Computed values

Crystal, Space group, Case, Theory, Result
Ta2WMoS8, Pmm2, "+2.4% uniaxial strain along [100], other dimensions held", PBE+D3(BJ), average nearest-neighbor distance ⟨d_NN⟩ 2.427 Å; shortest bond length from Ta to its first coordination sphere 2.454 Å; maximum first-shell bond length around tantalum 2.463 Å
PbSrTi2O6, Pmm2, on the lattice of PbSrHf2O6, PBE, average nearest-neighbor distance ⟨d_NN⟩ 2.049 Å; average nearest-neighbor distance at the 6-coordinate Ti site 2.103 Å
TiV2NbO8, Cmmm, "-1.5% uniaxial strain along [100], other dimensions held", PBE, average nearest-neighbor distance ⟨d_NN⟩ 1.954 Å; shortest bond length from O to its first coordination sphere 1.917 Å; maximum first-shell bond length around oxygen 2.004 Å
GeBi3SbTe7, P3m1, "+2.4% biaxial strain in the (0001) plane, other dimensions held", r2SCAN+rVV10, average nearest-neighbor distance ⟨d_NN⟩ 3.081 Å; shortest bond length from Te to its first coordination sphere 3.039 Å; maximum first-shell bond length around tellurium 3.294 Å
PbCdS2, R3m, on the lattice of PbCdSe2, LDA, average nearest-neighbor distance ⟨d_NN⟩ 2.650 Å; mean first-shell distance at the S site 2.677 Å
h-boron nitride, P6_3/mmc, "-2.4% uniaxial strain along [11-20], other dimensions held", rev-vdW-DF2, average nearest-neighbor distance ⟨d_NN⟩ 1.427 Å; shortest bond length from B to its first coordination sphere 1.427 Å; maximum first-shell bond length around boron 1.441 Å
Ti5B2Si, I4/mcm, on the lattice of V5B2Si, r2SCAN, average nearest-neighbor distance ⟨d_NN⟩ 2.162 Å; mean first-shell distance at the Ti site 2.403 Å
Mg3ZnO4, R-3m, "+1% uniaxial strain along [0001], other dimensions held", PBE, average nearest-neighbor distance ⟨d_NN⟩ 2.137 Å; shortest bond length from O to its first coordination sphere 2.124 Å; maximum first-shell bond length around oxygen 2.174 Å